Within r2SCAN+rVV10//rev-vdW-DF2, the reaction Si3H8* → SiH3SiHSiH3* + H* on Si-terminated CoSi2(111) precovered with 6.3 CH2CHCH2 per nm² (1.12 nm² cell) (remark: not checked against measurements; the surface itself rearranges; an adsorbed state may be short-lived; the search may have missed a lower arrangement of the layer) is found to have a reaction energy relative to isolated adsorbed species, without coadsorbate interactions of 1.02 eV.

gaseous Ti(OtBu)3 (name: tris(tert-butoxo)titanium) was studied in B2GP-PLYP-D3(BJ)//ωB97X-D3(BJ) (remark: not checked against measurements), where its vertical ionization energy equals 6.24 eV, its adiabatic ionization potential equals 5.97 eV, its vertical electron affinity equals 0.00 eV, its adiabatic electron affinity EA_ad equals 0.05 eV and its vertical photodetachment energy of the anion equals 0.18 eV.

Within ωB97M-V//r2SCAN+rVV10, the etch step *Ga + *OH + HCl(g) → *Ga-Cl + H2O(g) (HCl turning OH into H2O, with its Cl going to Ga) on amorphous InGaZnO4 with 6.9 OH per nm² (1.16 nm² cell) (remark: not checked against measurements; no saddle was found; one patch of a glass that a learned potential made; the barrier from the intact adsorbed state is unknown; the surface is metastable, as it has a lower form) is found to have an overall barrier including desorption (largest rise from any state to a later one) of 0.63 eV.

Within LC-ωPBE-D3(BJ)/SMD//B3LYP-D4 with no outer waters, the binding of the CHN<sub>4</sub>⁻ anion to [Ni(H<sub>2</sub>O)<sub>6</sub>]²⁺ yielding [Ni(CHN<sub>4</sub>)(H<sub>2</sub>O)<sub>5</sub>]⁺ + H<sub>2</sub>O in water (ligand, in any protonation state: tetrazolate) (remark: the same calculation in ωB97M-V/SMD missed its lab check; the method's mean absolute error on like measurements is 8.8 log units) is found to have a log10 of the association constant at 25 °C of 8.5.

Within RPBE//rev-vdW-DF2, W(CH<sub>3</sub>)<sub>2</sub>(ads) → W(CH<sub>2</sub>)(CH<sub>3</sub>)(ads) + H(ads) on Si-terminated tetragonal WSi<sub>2</sub>(112) (remark: the barrier may be too low, as DFT didn't follow the whole path) is found to have a forward activation barrier from the adsorbed reactant of 0.66 eV.

Within rev-vdW-DF2, Al(CH<sub>3</sub>CH(CH<sub>2</sub>)CH<sub>3</sub>)Br<sub>2</sub> adspecies on the Al-terminated (110) surface of Al<sub>3</sub>Ta is found to have a smallest bond length between Al of the adsorbate and Ta of the surface of 2.81 Å, a shortest adsorbate-surface Al-Al bond length of 3.01 Å, a smallest bond length between Br of the adsorbate and Al of the surface of 2.51 Å, a max. Al-Br bond length (adsorbate) of 2.60 Å, an intramolecular Al–C bond length of the adsorbed species of 2.00 Å and an adsorbate C–C bond length of 1.53 Å.

A surface Cu atom (bonded to 9 Cu, and to Si of the adsorbate; level with the adsorbate-free surface's top heavy atom; Cu-Cu 2.48 to 2.56 Å, Cu-adsorbate Si 2.53 Å; one of 2 alike) beside reacted Si2H6 (split into 2 × SiH3 (on Cu)) on bare Cu(111) slab (coverage 1.14 per nm²) was studied in PBEsol ΔSCF on r2SCAN+rVV10 geometries (remark: its lab check passed, but had no case like this; other products may be lower), where its Cu 2p3/2 XPS peak position on a Fermi-referenced binding-energy scale calibrated with one measured line equals 932.75 eV and its ΔBE(Cu 2p3/2) vs. the substrate peak equals -0.06 eV.

the gas-phase dissociative electron attachment e⁻ + SbO2F → SbOF⁻ + O was studied in ωB97M-V//ωB97X-D3(BJ) (remark: not checked against measurements; unsure, as CCSD(T) disagrees), where its 0 K thermochemical threshold energy equals 0.24 eV.

Within r2SCAN+rVV10, CoCp2 adsorbed on hydroxylated monoclinic HfO2(-111), with 2.3 terminal OH and 2.3 bridging OH per nm² (coverage 0.76 per nm², intact) is found to have a shortest C_ads–Hf_surf bond distance of 2.69 Å, a largest adsorption-induced change in Co-C bond length of 0.102 Å and a largest change in carbon-carbon bond length on adsorption of 0.034 Å.

The reaction [C6H6N]* + RuCp2 → C5H5* + [C6H6N]Ru(C5H5) (RuCp2 = bis(cyclopentadienyl)ruthenium) at a full inhibitor layer of aniline (bound by aniline → C6H6N* + ½ H2; 4.5 per nm²) on bare TiN(100) slab (1.78 nm² cell, gas at 10 Pa) was studied in transition-state theory on rev-vdW-DF2//r2SCAN+rVV10 (remark: not checked against measurements; from a constrained structure, not a true saddle; its electronic state is in doubt; the final products' energy is unknown; with estimated vibrations), where its log10 of the site-normalized net reaction rate in s⁻¹ at 150 °C, with competing channels neglected equals -54.4, its log10 of the site-normalized net reaction rate in s⁻¹ at 250 °C, with competing channels neglected equals -44.0 and its log10 of the site-normalized net reaction rate in s⁻¹ at 350 °C, with competing channels neglected equals -36.8.

Within HSE06, Tc<sub>Si</sub> in 4H-SiC (No. 186) (in its lowest form at each charge) (remark: its two charges lie on unlike sites or axes; not checked against measurements) is found to have a (0/-1) charge transition level above the VBM at -1.5% hydrostatic volume change of 2.399 eV, a (0/-1) charge transition level above the VBM at +1.5% hydrostatic volume change of 2.366 eV, a Fermi level above E<sub>V</sub> at which the stable charge state changes between 0 and -1, with -2% biaxial strain in the (001) plane of 2.289 eV, a Fermi level above E<sub>V</sub> at which the stable charge state changes between 0 and -1, with +2% biaxial strain in the (001) plane of 2.297 eV, an ε(0/-1) − E<sub>VBM</sub> for the lowest-energy orientation under [100] uniaxial stress at -1% strain of 2.326 eV and an ε(0/-1) − E<sub>VBM</sub> for the lowest-energy orientation under [100] uniaxial stress at +1% strain of 2.356 eV.

Within DD-r2SCAN, Tc<sub>i</sub> in diamond cubic Si (No. 227) (in its lowest form at each charge) is found to have a (−/0) acceptor level above the valence band of 0.86 eV, a pressure coefficient of ε(0/-1) − E<sub>V</sub> of -7 meV/GPa and a pressure coefficient of E<sub>C</sub> − ε(0/-1) of -10 meV/GPa.

the surface reaction between Zn(C<sub>2</sub>H<sub>5</sub>)* and MoO<sub>2</sub>I<sub>2</sub>* giving Zn(C<sub>2</sub>H<sub>5</sub>)I* and MoO<sub>2</sub>I* on molybdenum (110) was studied in harmonic transition-state theory on r2SCAN+rVV10//rev-vdW-DF2 (remark: the same calculation in rev-vdW-DF2 missed its lab check on barriers; close to its periodic image, so may depend on the cell's size; no saddle, and the path may rise further; a reactant or product has no intact minimum), where its lg(k<sub>f</sub>/s⁻¹) at 200 °C, site-normalised, unit coverages equals 5.1, its lg(k<sub>f</sub>/s⁻¹) at 300 °C, site-normalised, unit coverages equals 6.3 and its lg(k<sub>f</sub>/s⁻¹) at 400 °C, site-normalised, unit coverages equals 7.1.

CH4 adsorbed on Si-terminated hexagonal MoSi2(10-11) was studied in RPBE//rev-vdW-DF2 (remark: the same calculation in rev-vdW-DF2 missed its lab check), where its adsorption energy ΔE<sub>ads</sub> (exothermic negative) equals 0.06 eV.

Within transition-state theory on r2SCAN+rVV10, the reaction Hf(OtBu)4 → C16H35HfO4* + H* (by C-H scission; Hf(OtBu)4 = tetrakis(tert-butoxo)hafnium) at a full inhibitor layer of acetylacetone (enol) (bound by Hacac → C5H7O2* + ½ H2; 2.7 per nm²), less one molecule per cell, on W(110) (clean surface) (1.48 nm² cell, gas at 10 Pa) (remark: not checked against measurements; with estimated vibrations) is found to have an Arrhenius parameter E<sub>a</sub> for the rate constant from the adsorbed state at 250 °C of 0.37 eV, a base-10 logarithm of the Arrhenius A factor for reaction from the adsorbed precursor state in s⁻¹ at 250 °C of 9.7, a decadic logarithm of the rate coefficient in s⁻¹ for reaction out of the adsorbed state at 250 °C of 6.1, a log10 of the reverse rate constant in s⁻¹ at 250 °C of 6.0 and a log10 of the reactive uptake coefficient at 250 °C of -5.4.

The reaction O-H* + P(NMe2)3 → O-P(NMe2)2* + HNMe2 (first ligand exchange) on OH-terminated α-cristobalite SiO<sub>2</sub>(101), 4.9 single SiOH/nm² (1.63 nm² cell) was studied in r2SCAN+rVV10 (remark: this method missed its lab check on barriers), where its activation energy from the adsorbed state equals 1.09 eV, its relative energy of the transition state (zero = separated reactants) equals 0.09 eV, its reverse barrier height with respect to an intermediate equals 1.31 eV and its overall energy barrier including desorption (largest rise from any state to a later one) equals 1.09 eV.

Within r2SCAN, the coincidence interface of Rh(111) with Ti(0001) (matched at 16:13 surface cells, rotated by 13.9°, Ti strained by 1.6% and 1.6%) (remark: an idealized interface) is found to have a minimum Rh-Ti separation across the interface of 2.28 Å.

Within r2SCAN-D4//ωB97X-D3(BJ), the gas-phase dissociative electron attachment e⁻ + GaH2Me → GaH2 + CH3⁻ (remark: not checked against measurements) is found to have a 0 K thermochemical threshold energy of 3.11 eV.

Within rev-vdW-DF2//r2SCAN+rVV10, HfCl4 adsorbed on a full inhibitor layer of ethanol (bound by EtOH → C2H5O* + H*; 5.1 per nm²) on clean C54-TiSi<sub>2</sub>(001) surface (1.57 nm² cell) (remark: not checked against measurements; the slab has a lower form) is found to have an E<sub>ads</sub> of the molecule (negative = bound) of -0.31 eV.

dissociation of adsorbed cyclo[CH(CH<sub>2</sub>CH<sub>3</sub>)CH<sub>2</sub>CH<sub>2</sub>CH<sub>2</sub>CH<sub>2</sub>] into cyclo[C(CH<sub>2</sub>CH<sub>3</sub>)CH<sub>2</sub>CH<sub>2</sub>CH<sub>2</sub>CH<sub>2</sub>]* and H* on Ru(10-11) was studied in rev-vdW-DF2 (remark: this method missed its lab check), where its forward activation barrier from the adsorbed reactant equals 0.57 eV and its apparent activation energy relative to the gas-phase reactant equals -0.34 eV.

Within DD-PBE0 on HSE06 geometries, Ca on In's site in bixbyite In2O3 (Ia-3) (charge 0, spin 1/2, on the In site with 6 O at a mean 2.18 Å, about C1 symmetry, nucleus: In with 5 O at 2.08 to 2.21 Å, 2.53 Å from the atom with the most spin) (remark: a lower, rearranged state exists; the isotropic part lacks core polarization) is found to have a Fermi contact hyperfine parameter a of ¹¹⁵In of -224 MHz and a ¹¹⁵In dipolar hyperfine coupling T (A∥ = A<sub>iso</sub> + 2T) of -2.93 MHz.

Within r2SCAN-D4//ωB97X-D3(BJ), the gas-phase DEA pathway of SiCl<sub>3</sub>(OCH<sub>2</sub>CF<sub>3</sub>) with SiCl<sub>3</sub>⁻ as the ionic fragment and OCH<sub>2</sub>CF<sub>3</sub> as the neutral fragment (remark: not checked against measurements) is found to have a 0 K thermochemical threshold energy of 1.97 eV.

the gas-phase reaction ZrI2 → ZrI + I was studied in a collision-limit estimate on PBE0-D3(BJ) (remark: not checked against measurements; a ground state's spin is unsure; spin-orbit coupling is treated only roughly), where its log10(k∞,max/s⁻¹) at 200 °C equals -25.2, its log10(k∞,max/s⁻¹) at 300 °C equals -18.1 and its log10(k∞,max/s⁻¹) at 400 °C equals -13.0.

the gas-phase reaction Mo(CO)5 + SiH3OH → MoH(OSiH3)(CO)5 (second reactant: a molecular model of a lone silanol, in its smallest model; surface modeled: silica) was studied in ωB97M-V//ωB97X-D3(BJ), where its ratio of the Eckart tunneling-corrected to the uncorrected rate constant for the highest TS at 100 °C equals 2.7, its ratio of the Eckart tunneling-corrected to the uncorrected rate constant for the highest TS at 200 °C equals 1.8, its ratio of the Eckart tunneling-corrected to the uncorrected rate constant for the highest TS at 300 °C equals 1.5 and its ratio of the Eckart tunneling-corrected to the uncorrected rate constant for the highest TS at 400 °C equals 1.3.